DFT results

Calculations on a Cr dopant on a Mo site (Cr_Mo) in HfZrMo₄ (space group No. 216) (x_Cr = 25%) with DFT (LDA) yield a density of states N(E) averaged over approximately EF ± 0.4 eV of 0.665 states/eV per atom.
Calculations on Fe₂Co₃Ni₃ (space group No. 115) with DFT-PBEsol yield a density of states N(E) averaged over approximately EF ± 0.4 eV of 0.895 states/eV per atom, a spin polarization near the Fermi level of -42.13 % and a highest spin moment of any atom of 2.672 μB.
With r²SCAN+D4, we obtain for I substituting for Te in Hg2STe (space group R3m) (1 in 7) a density of states N(E) averaged over approximately EF ± 0.4 eV of 0.087 states/eV per atom.
With DFT (r2SCAN), we obtain for Zr₃TiGaAl₃ (space group No. 6) a density of states N(E) averaged over approximately EF ± 0.4 eV of 0.676 states/eV per atom and a mixing enthalpy with respect to Pmmm Ti₄GaAl₃ and Pmmm Zr₄GaAl₃ of 19.39 meV atom⁻¹.
Calculations on TiSn₃S₄Te₄ (space group No. 12) with WC yield a density of states N(E) averaged over approximately EF ± 0.4 eV of 0.424 states/eV per atom.
Calculations on a Ta dopant on a Zr site (Ta_Zr) in HfZr₂N₃ (space group No. 164) (x_Ta = 25%) with DFT-PBEsol yield a density of states N(E) averaged over approximately EF ± 0.4 eV of 0.328 states/eV per atom.
With DFT-PBE, we obtain for a P dopant on a C site (P_C) in PbGeCSi (space group No. 160) (x_P = 14.3%) a density of states N(E) averaged over approximately EF ± 0.4 eV of 0.141 states/eV per atom.
With DFT (r2SCAN), we obtain for TaTiCo₆Al₄ (space group No. 25) a density of states N(E) averaged over approximately EF ± 0.4 eV of 0.334 states/eV per atom, a spin polarization near the Fermi level of 58.45 % and a highest spin moment of any atom of 0.909 μB.